Computed values

- ZnCu4Ca2Si3 [P-4m2]: r2SCAN quadrupole coupling size (Zn) 3.90 MHz, highest NQR line (Zn) 1.17 MHz